Computed values

At the r²SCAN level, Cd9Y2Ce (Immm) (remark: doubtful: it includes the strain energy of another functional's geometry) shows an alloy formation enthalpy from the Fm-3m parent compounds CeCd3 and YCd3 of 1.780 meV per atom.